First-principles data

Compound	Space group	Case	Functional	Net spin moment of the cell [μB]	Largest spin moment on one atom [μB]
ordered In0.5Ga0.5P	Pmn2_1	Fe incorporated on the Ga sublattice, substituted fraction x = 1/8	r2SCAN+rVV10	5	3.470
Al3NO3	R-3m	neutral native N interstitial, 28-atom supercell	SCAN	1	0.505